Ru2TiAl (P4/mmm, No. 123) by r2SCAN → bulk modulus B 226 GPa
CsTi3Bi4Se (P6/mmm, No. 191) by r2SCAN+rVV10 (remark: the magnetic order is undecided) → net magnetization 0.02 μ_B/atom
Y3Hf4N8 (C2/m, No. 12) by r2SCAN → ΔE_f -1.94 eV atom⁻¹
SrMgO2 (P63/mmc, No. 194) by HSE06 → atomic volume 12.8 Å³/atom